1. PtAuIn (space group Pmc21): r2SCAN reflectance (450 nm) 38 %, reflectance (550 nm) 51 %, reflectance (633 nm) 59 %, reflectance (650 nm) 61 %
2. MgSi (space group Cmcm, No. 63): r2SCAN reflectance (450 nm) 61 %, reflectance (550 nm) 47 %, reflectance (633 nm) 44 %, reflectance (650 nm) 43 %
3. Sr2Sc2Bi2P (space group I4/mmm): r2SCAN+rVV10 reflectance (450 nm) 45 %, reflectance (550 nm) 37 %, reflectance (633 nm) 39 %, reflectance (650 nm) 38 %
4. Sr2MgAg3Al4 (space group P-4m2): r2SCAN reflectance (450 nm) 44 %, reflectance (550 nm) 71 %, reflectance (633 nm) 72 %, reflectance (650 nm) 72 %
5. TbRu2P2 (space group I4/mmm): r2SCAN reflectance (450 nm) 41 %, reflectance (550 nm) 45 %, reflectance (633 nm) 47 %, reflectance (650 nm) 47 %
6. InPd$_2$Sc$_2$ (space group P4/mbm, No. 127): r2SCAN reflectance (450 nm) 50 %, reflectance (550 nm) 52 %, reflectance (633 nm) 57 %, reflectance (650 nm) 59 %
7. LaMgNiGe2 (space group P4/nmm): r2SCAN reflectance (450 nm) 47 %, reflectance (550 nm) 52 %, reflectance (633 nm) 50 %, reflectance (650 nm) 50 %
8. AlBa$_3$Ge$_3$ (space group Imm2, No. 44): r2SCAN reflectance (450 nm) 43 %, reflectance (550 nm) 40 %, reflectance (633 nm) 38 %, reflectance (650 nm) 37 %
9. anticotunnite Mg$_2$Si: r2SCAN reflectance (450 nm) 63 %, reflectance (550 nm) 57 %, reflectance (633 nm) 55 %, reflectance (650 nm) 55 %
10. La2Zn4InSi3 (space group P-4m2): r2SCAN reflectance (450 nm) 56 %, reflectance (550 nm) 56 %, reflectance (633 nm) 57 %, reflectance (650 nm) 57 %
11. Zn$_2$PdZr (space group F$\bar{4}$3m, No. 216): r2SCAN reflectance (450 nm) 45 %, reflectance (550 nm) 43 %, reflectance (633 nm) 52 %, reflectance (650 nm) 54 %
12. BePa$_2$B$_{10}$ (space group Pbam, No. 55): r2SCAN reflectance (450 nm) 45 %, reflectance (550 nm) 36 %, reflectance (633 nm) 41 %, reflectance (650 nm) 43 %
13. InIr$_3$B$_2$ (space group Pmma, No. 51): r2SCAN reflectance (450 nm) 43 %, reflectance (550 nm) 45 %, reflectance (633 nm) 45 %, reflectance (650 nm) 46 %
14. InZn$_3$Pt$_4$Ca$_2$ (space group P$\bar{4}$m2, No. 115): r2SCAN reflectance (450 nm) 55 %, reflectance (550 nm) 65 %, reflectance (633 nm) 68 %, reflectance (650 nm) 68 %
15. Ga$_2$Ru$_3$Pa (space group P$\bar{3}$m1, No. 164): r2SCAN reflectance (450 nm) 51 %, reflectance (550 nm) 51 %, reflectance (633 nm) 51 %, reflectance (650 nm) 51 %
16. Al$_3$Ag$_4$Y$_2$ (space group Fmmm, No. 69): r2SCAN reflectance (450 nm) 56 %, reflectance (550 nm) 57 %, reflectance (633 nm) 56 %, reflectance (650 nm) 56 %
17. Ga$_2$Pt$_3$La (space group P6/mmm, No. 191): r2SCAN reflectance (450 nm) 47 %, reflectance (550 nm) 55 %, reflectance (633 nm) 56 %, reflectance (650 nm) 57 %
18. Rh$_2$Sc (space group Fd$\bar{3}$m, No. 227): r2SCAN reflectance (450 nm) 72 %, reflectance (550 nm) 73 %, reflectance (633 nm) 72 %, reflectance (650 nm) 72 %
19. Al$_5$Co (space group Pmma, No. 51): r2SCAN reflectance (450 nm) 65 %, reflectance (550 nm) 61 %, reflectance (633 nm) 62 %, reflectance (650 nm) 62 %
20. YCu9Ag2 (space group R-3m): r2SCAN reflectance (450 nm) 59 %, reflectance (550 nm) 61 %, reflectance (633 nm) 69 %, reflectance (650 nm) 71 %
21. Ni$_6$VNb (space group Pmm2, No. 25): r2SCAN reflectance (450 nm) 66 %, reflectance (550 nm) 62 %, reflectance (633 nm) 62 %, reflectance (650 nm) 61 %
22. ZrNb2Al4 (space group I4/mmm): r2SCAN reflectance (450 nm) 52 %, reflectance (550 nm) 51 %, reflectance (633 nm) 49 %, reflectance (650 nm) 50 %
23. CuNiCo4Se8 (space group F-43m): r2SCAN reflectance (450 nm) 44 %, reflectance (550 nm) 47 %, reflectance (633 nm) 49 %, reflectance (650 nm) 48 %
24. CaNb2Rh3 (space group P4/mmm): r2SCAN reflectance (450 nm) 52 %, reflectance (550 nm) 47 %, reflectance (633 nm) 52 %, reflectance (650 nm) 52 %